When Zr₂Nb₂CN₃ (P4mm) is calculated with HSEsol, the mean density of states in a window of roughly ±0.2 eV centred on E_F is 0.277 states/eV per atom.

When rhombohedral Sb (R-3m) (-1.5% biaxial strain in the (10-10) plane) is calculated with WC, the mean density of states in a window of roughly ±0.2 eV centred on E_F is 0.069 states/eV per atom.

When Hf₃Al₂B₄ (R32) (+1.6% uniaxial strain along [1-100]) is calculated with DFT (LDA), the mean density of states in a window of roughly ±0.2 eV centred on E_F is 0.122 states/eV per atom, the ΔE vs. the undeformed cell is 2.843 meV/atom and the stress along the uniaxial loading direction (positive for tension) is 4.754 GPa.

We ran DFT (LDA) on ZrNi₂Al (Fm-3m) and found that its mean density of states in a window of roughly ±0.2 eV centred on E_F is 0.799 states/eV per atom and its mean Fermi velocity ⟨v_F⟩ is 3.420 10⁵ m/s.

When Zr₂CuAs₄ (P-4m2) is calculated with OFR2, the mean density of states in a window of roughly ±0.2 eV centred on E_F is 0.232 states/eV per atom.

When ReMoS₄ (Amm2) is calculated with rVV10, the mean density of states in a window of roughly ±0.2 eV centred on E_F is 0.550 states/eV per atom.

When Sn₂Se₃ (R-3m) is calculated with DFT-HSE06, the mean density of states in a window of roughly ±0.2 eV centred on E_F is 0.281 states/eV per atom.

When NiAs-type AlAs (P63/mmc) is calculated with TASK, the mean density of states in a window of roughly ±0.2 eV centred on E_F is 0.080 states/eV per atom.